BaRhAl9 in P63/mmc was studied in DFT-r2SCAN, where its interband ε2 (0.5 eV) equals 55, its interband ε2 (0.75 eV) equals 50, its interband ε2 (1 eV) equals 52, its interband ε2 (1.25 eV) equals 53, its interband ε2 (1.5 eV) equals 37 and its interband ε2 (2 eV) equals 32.
Ca2Ir2Ga in No. 15 was studied in DFT-r2SCAN, where its interband ε2 (3 eV) equals 12 and its interband ε2 (5 eV) equals 5.7.